Simulation summary

| Formula | System | Theory | Remark | Result |
|---|---|---|---|---|
| underdense amorphous InGaZnO4 of density 4.75 g/cm³ | O atom (bonded to 2 Ga and 1 Zn; 2.99 Å from the defect) at an O vacancy (charge +2; the missing O was bonded to 3 In and 1 Ga; nearest metals In at 2.4 Å, In at 2.6 Å, Ga at 2.7 Å, In at 3.0 Å and Zn at 3.6 Å) | LAK on r²SCAN geometries | such values missed their lab check; a learned potential made the glass; the structure isn't a minimum in HSE06; includes a lasting rearrangement of the glass | quadrupole coupling C_Q of ¹⁷O 4.38 MHz |
| amorphous In-Ga-Zn oxide (In:Ga:Zn = 2:1:1) | O atom (bonded to 1 In, 1 Ga and 1 Zn; 2.85 Å from the defect) at an O vacancy (charge 0; the missing O was bonded to 1 In and 2 Ga; nearest metals In at 1.5 Å, Ga at 1.7 Å, Ga at 2.8 Å, Zn at 3.2 Å and Zn at 3.3 Å) | LAK on r²SCAN geometries | such values missed their lab check; a learned potential made the glass | quadrupole coupling C_Q of ¹⁷O 4.73 MHz |
| amorphous 3:1:2 indium-gallium-zinc oxide | O atom (bonded to 3 In and 1 Zn; 2.86 Å from the defect) at interstitial H (charge -1; as a hydroxyl; nearest metals Zn at 2.4 Å, Zn at 2.4 Å, In at 2.6 Å, In at 2.7 Å and In at 2.9 Å) | r2SCAN | such values missed their lab check; a learned potential made the glass; the structure isn't a minimum in HSE06; it may ionize in a larger cell; metals trap two of the electrons, and in HSE06 such forms are almost never as stable as charge +1; includes a lasting rearrangement of the glass | quadrupole coupling C_Q of ¹⁷O -1.36 MHz; field-gradient asymmetry η 0.88 |